Computed values

ScSe2 [#12]; QSGW; calculated energy band gap: 1.66 eV
RuLa5Te4 [#12]; DFT (r2SCAN); cell volume per atom: 33.3 Å³ per atom
HfPdAu2 [Pmmn]; DFT (r2SCAN); ρ: 16.41 g cm⁻³; ΔE vs. competing phases: -13 meV per atom; atomisation energy per atom: 4.98 eV atom⁻¹; DOS at the Fermi level: 0.39 per eV per atom
GaCuO2 [#4]; DFT (r2SCAN); heat of formation: -1.34 eV atom⁻¹